Simulation summary

| crystal | case | functional | remark | free-electron density normalized to the dopant density (n/N_dop) |
|---|---|---|---|---|
| F-43m InAs host with silicon incorporated at 3.7% of the indium lattice positions (6.6×10²⁰ cm⁻³) | periodic array of neutral dopants, at the undoped r2SCAN+rVV10 lattice, no spin-orbit coupling | DFT-r2SCAN | not checked against measurements | 1 |
| antimony-doped 4H-SiC (P6_3mc) with [Sb_Si] = 3.8×10²⁰ cm⁻³ (0.781% of that sublattice) | periodic array of neutral dopants, site beside 4 C (hexagonal), at the undoped r2SCAN lattice, site symmetry 3m, no spin-orbit coupling | LAK on r2SCAN geometries | not checked against measurements; another form is close in energy, and other methods may prefer it | 1 |
| S-substituted GaAs (F-43m, As-site dopant fraction 6.25%, dopant concentration 1.4×10²¹ cm⁻³) | periodic array of neutral dopants, at the undoped r2SCAN lattice, no spin-orbit coupling | LAK on r2SCAN geometries | not checked against measurements | 1 |
| F-43m SiGe host with antimony incorporated at 3.12% of the silicon lattice positions (7.3×10²⁰ cm⁻³) | ordered alloy, periodic array of neutral dopants, at the undoped r2SCAN lattice, no spin-orbit coupling | DFT-r2SCAN | not checked against measurements | 1 |